First-principles data

PBE run on CuMnO2 (space group C2/m) finished: isotropic shear modulus = 39.3 GPa, isotropic Young's modulus = 105 GPa, isotropic Poisson's ratio = 0.331, elastic constant C11 = 92.1 GPa, elastic constant C12 = 49.5 GPa, elastic constant C13 = 67.8 GPa
OFR2 run on 1T-HfTe2 finished: volume = 30.4 Å³/atom